Simulation summary

Formula	System	Theory	Remark	min eig(P_ij), elastic dipole tensor, q = +2, E_F − E_VBM = 0 (positive for expansion) [eV]	Intermediate principal component of the defect elastic dipole in charge state +2, Fermi energy at the valence-band maximum, positive for a defect that expands the host [eV]	Largest principal value of the elastic dipole tensor in charge state +2 with the Fermi level at the VBM (positive for lattice expansion) [eV]
alpha-beryllium monoxide	Ti in an interstitial position (Tiᵢ), ground-state configuration along the migration path	DFT-PBEsol	the supercell may bias an open shell's anisotropy; not checked against measurements	22.7	23.1	31.8